Computed values

Crystal & Space group & Case & Theory & Result & experimental value \\
\hline
Al2NP & R3m & at 7.5 GPa & HSE06 & cell volume per atom 14.1 Å³ per atom & - \\
barium thioaluminate (BaAl$_2$S$_4$) & I422, no. 97 & - & r2SCAN & cell parameter a 7.812 angstrom; c-axis length 5.890 angstrom; ρ$_{calc}$ 2.952 g/cc; mean nearest-neighbour (NN) spacing 2.407 angstrom & - \\
ordered GaP$_{0.5}$As$_{0.5}$ & P3m1, no. 156 & +1% (0001) biaxial strain, out-of-plane dimension fixed & WC & theoretical smallest valence-to-conduction band gap at the same k-point 0.657 eV & GaP0.5As0.5 (alloy, F-43m): smallest direct gap 2.04 eV (polycrystal, 1e+17 carriers per cm³, 300 K, electroreflectance) \\
CoRh2Ir & I-4m2 & - & SCAN & magnetic moment per atom 0.62 Bohr magnetons per atom & - \\